With r2SCAN, we obtain for a neutral Te vacancy in cubic ordered Cd0.25Hg0.75Te (P-43m) (32-atom host supercell) a mean outward NN displacement Δr around the defect of -0.453 Å and a displacement d_max of the most displaced host atom of 0.880 Å.

Calculations on a neutral Hf vacancy in hexagonal ordered Hf0.5Ti0.5N (P-6m2) (36-atom host supercell) with PBE yield a mean outward NN displacement Δr around the defect of 0.082 Å and a displacement d_max of the most displaced host atom of 0.084 Å.